An O atom (in C4H12NO3Si; bonded to O and C) of the adsorbed product of the step O-SiMe2(NMe2)* + O3 → O-SiMe(NMe2)(OOOMe)* (earlier: SiMe2(NMe2)2 binds at O-H and loses NMe2 as HNMe2) on hydroxylated α-cristobalite SiO2(101) (single silanols, 4.9 OH/nm²) (surface coverage 0.61 nm⁻²) was studied in PBEsol ΔSCF on r²SCAN+rVV10 geometries (remark: its lab check passed, but had no case like this; the product may have lower forms; less sure, as electrons probably drifted into a level that the hole pulls down), where its O 1s binding energy (referenced to the vacuum level of the adsorbate-free surface, calibrated to one measured line) equals 539.49 eV and its O 1s CLS relative to the substrate component equals 1.55 eV.
Within HSE06 ΔSCF on r²SCAN+rVV10 geometries, an O atom (bonded to H and C, and to Hf of the surface; donating an H bond to F) of intact adsorbed iPrOH on a-HfO2 with F coverage of 6.7 nm⁻² (surface coverage 0.84 nm⁻²) (remark: its lab check passed, but had no case like this; one small patch, and a learned potential made the glass; the surface is metastable, as it has a lower form; a bond of the surface opens) is found to have an O 1s binding energy (referenced to the vacuum level of the adsorbate-free surface, calibrated to one measured line) of 539.07 eV and an O 1s CLS relative to the substrate component of 3.45 eV.
Within PBEsol ΔSCF on r²SCAN+rVV10 geometries, a surface O atom (bonded to H and 2 Ti; 1.1 Å below the adsorbate-free surface's top heavy atom) beside intact adsorbed ClF3 on anatase TiO2(001) hydroxylated to 4.7 terminal OH groups/nm² (surface coverage 0.78 nm⁻²) (remark: its lab check passed, but had no case like this; the real surface's full reconstruction is left out; partly dissociated, with a bond stretched by over 18%) is found to have an O 1s binding energy (referenced to the vacuum level of the adsorbate-free surface, calibrated to one measured line) of 537.19 eV and an O 1s CLS relative to the substrate component of 1.51 eV.